Compound & Space group & Functional & Remark & Lowest optical phonon at the zone centre (negative if imaginary) [cm⁻¹] \\
\hline
SbSeO & No. 139 & r2SCAN meta-GGA & doubtful: two programs disagree under PBEsol & -114.6 \\